Calculated properties

At the r²SCAN+U level, RbGaUBr6 (P-31c) shows a NV (300 K) of 2.1e+20 per cm³, a valence-band separation Ev1 − Ev2 within the VBM spin channel of 0.00 eV and an energy spacing ΔE between the α- and β-spin valence-band tops of 0.26 eV.
According to r²SCAN+U, CsTlUBr6 (P-31c) has a depth of the opposite-spin VBM below the overall VBM of 0.68 eV and an energy of the other spin channel's band edge above the conduction band minimum of 0.98 eV.